SnSiF6 (space group #225)
functional: HSE
ion-clamped dielectric constant: 2.08
index of refraction (n): 1.44
optical birefringence: 0.000
electronic zero-frequency reflectivity R(0): 0.033
electronic polarisability: 8.70 Å³ per formula unit